HSE06 on r2SCAN geometries run on amorphous In-Ga-Zn oxide (In:Ga:Zn = 2:1:3), O atom (bonded to 1 In and 2 Ga; 3.72 Å from the defect) at interstitial H (charge -1; as a hydroxyl; nearest metals Ga at 2.3 Å, In at 2.7 Å, Zn at 2.7 Å, In at 2.9 Å and In at 3.0 Å) (remark: such values missed their lab check; a learned potential made the glass; the structure isn't a minimum in HSE06; it may ionize in a larger cell; metals trap two of the electrons, and in HSE06 such forms are almost never as stable as charge +1) finished: quadrupole coupling C_Q of ¹⁷O = 4.02 MHz
r2SCAN+rVV10 run on wurtzite-type Al₀.₇₅Sc₀.₂₅N containing Si at 6.25% of cation sites and charge-balancing cation vacancies at 2.08% of cation sites, biaxially strained (-3%) (0001) film, single Al₃₂Sc₁₂Si₃N₄₈ SQS, coherent polarization reversal through the layered hexagonal phase finished: mean travel of the anions relative to the cations = 1.226 Å, effective charge of an anion over its travel = -2.91 e
harmonic transition-state theory on optB88-vdW//rev-vdW-DF2 run on breakdown of CH₃C already adsorbed on Si/Ti-terminated Ti₅Si₃(0001) into CH₃* and adsorbed C (remark: the same calculation in rev-vdW-DF2 missed its lab check on barriers; the program warned about an electronic state; an adsorbed atom has sunk below the surface; the barrier may be far too high, as the top wasn't joined to the reactant; no saddle, as the path falls straight to the products) finished: log10 of the backward rate constant in s⁻¹ (300 °C, per site at unit coverages) = -21.0
r²SCAN run on alpha-aluminum(III) oxide (R-3c, No. 167), nitrogen–zirconium complex (N_O–Zr_Al), charge state 0 finished: Bader charge of Al (one atom 2.2 Å from the defect's centre) = 2.50 e, Bader charge of O (one atom 2.3 Å from the defect's centre) = -1.60 e, Bader charge of O (one atom 2.4 Å from the defect's centre) = -1.60 e, Bader charge of Al (one atom 2.4 Å from the defect's centre) = 2.50 e, Bader charge of O (mean over 2 atoms 2.5 Å from the defect's centre) = -1.57 e, Bader charge of Al (one atom 2.6 Å from the defect's centre) = 2.50 e
DFT-LDA run on RP-type layered perovskite Ca₄Hf₃O₁₀, (001)-oriented film under 0% biaxial strain, space group P21/c, axes of the ideal Ruddlesden-Popper cell with a ≤ b (remark: the same calculation in PBEsol on the r2SCAN+rVV10 structure missed its lab check; the Ruddlesden-Popper cell can't hold tilts that may lower it) finished: optical permittivity along a = 4.30, optical permittivity along b = 4.30, optical permittivity along c = 4.23
LAK with a full core hole on r2SCAN geometries run on a-InZnO (In:Zn = 2:1), O atom (of a hydroxyl; neighbours Zn at 1.99 Å (which has 4 O), In at 2.15 Å (5 O), Zn at 2.32 Å (5 O); H at 0.987 Å; 0.99 Å from the defect) at interstitial H (charge +1; as a hydroxyl; nearest metals Zn at 2.3 Å, Zn at 2.4 Å, In at 2.7 Å, Zn at 2.9 Å and In at 2.9 Å) (remark: such values missed their lab check; a learned potential made the glass) finished: shift of the onset of the O K-edge absorption (relative to the same atom without the defect) = 2.18 eV, shift of the centroid of the O K-edge absorption (relative to the same atom without the defect) = 0.95 eV
HSE06 on r2SCAN geometries run on amorphous In-Ga-Zn oxide (In:Ga:Zn = 2:3:1), H atom (neighbours In at 1.86 Å (which has 4 O), In at 1.96 Å (5 O); nearest O at 2.39 and 2.57 Å) at interstitial H (charge -1; as H on metal; nearest metals In at 1.9 Å, In at 2.0 Å, Ga at 2.7 Å, In at 3.1 Å and Zn at 3.2 Å) (remark: such values missed their lab check, which had only other elements; a learned potential made the glass; usually not the lowest form at this charge; includes a lasting rearrangement of the glass) finished: quadrupole coupling C_Q of ²H = 0.066 MHz, field-gradient asymmetry η = 0.07
HISS run on rutile tin(IV) oxide (P4₂/mnm, No. 136), titanium-on-tin substitution, spin magnetic moments of 1 and 0 μB in charge states +1 and 0, respectively (remark: such values missed their lab check) finished: vertical emission energy if radiative (electron capture at charge +1) = 1.68 eV, vertical photoionization energy (hole release from charge +1) = 2.37 eV